DFT results

## hydroxylated monoclinic HfO2(-111), with 2.3 terminal OH, 2.3 bridging OH and 2.3 H2O per nm², F atom (no bond to the surface; accepting an H bond from O) of reacted NF3 (split into FNO (with O from the slab, with no bond to the surface) and 2 × F (on Hf)), coverage 0.76 per nm²
r2SCAN on r2SCAN+rVV10 geometries results
remark: other products may be lower
initial-state Bader charge of F (no core hole): -0.51 e